crystal  symmetry  case  functional  result
BaPbSn2O6  I-42m  -  PBE+D3  mh* (harmonic average over directions) 1.560 mₑ
WMo3Se8  Pmm2  +3.6% shear strain between [100] and [010]  GFN1-xTB (tight binding)  mh* (harmonic average over directions) 0.965 mₑ; strain energy per atom 0.620 meV per atom; shear component of the stress tensor 0.266 GPa
HfTiRu2O8  P2/m  under uniaxial strain of +2.4% in the [100] direction  r2SCAN  volume 11.1 Å³/atom
LuLaRu6Si4  P6/mmm  -  PBE  volume 16.5 Å³/atom
CuAu-ordered Ga2AsSb  P-4m2  -  PBEsol  elastic tensor component C44 41.47 GPa; νH 0.268; empirically estimated Vickers hardness 4.931 GPa; isotropic aggregate VP 4.360 km s⁻¹; isotropic aggregate VS 2.455 km s⁻¹; θD^el 275.4 K
CoAgCuAl  I-4m2  (001) in-plane biaxial strain of -1%  EAM (force field)  volume 14.4 Å³/atom
Heusler VFe2Al  -  -  MACE-MPA-0 (machine-learned potential)  bulk modulus K 220 GPa
Sr2SbVO6  Pm  under uniaxial strain of +2% in the [100] direction  vdW-DF-C09  calculated VBM–CBM gap 0.00 eV